First-principles data

Task: estimate the LAK on r2SCAN geometries result for an In atom (neighbours O at 2.07, 2.08, 2.11, 2.12 and 2.22 Å; nearest metal Zn at 3.12 Å; 2.6 Å from the defect) at interstitial H (charge 0; as H on metal; nearest metals In at 2.3 Å, In at 2.5 Å, In at 2.6 Å, Ga at 2.7 Å and In at 2.8 Å) in underdense amorphous InGaZnO4 of density 4.75 g/cm³ (remark: a learned potential made the glass; the structure isn't a minimum in HSE06; the isotropic part lacks core polarization; this form is never the stable one in HSE06).
Answer: isotropic hyperfine parameter a for In-115 -102 MHz, ¹¹⁵In hyperfine interaction along the principal axis of weakest coupling -99.0 MHz, principal value of A(¹¹⁵In) with the second-largest magnitude -102 MHz and A_max(¹¹⁵In) (hyperfine principal value of largest magnitude) -106 MHz